Task: estimate the PBE+D3(BJ) result for TiSnSe4 (P3m1, No. 156).
Answer: E_f -0.7 eV atom⁻¹

Task: estimate the PBE result for BiTaSe4 (I4_1/amd, No. 141).
Answer: E_f -0.5 eV atom⁻¹

Task: estimate the PET-MAD-S 1.6+D3(BJ) (machine-learned potential) result for ordered Hf0.5Zr0.5Br4 (P2, No. 3).
Answer: E_f -1.8 eV atom⁻¹

Q: What does MACE-MPA-0 (machine-learned potential) give for NiGe2 (P-3m1)?
A: The E_f is 0.0 eV atom⁻¹.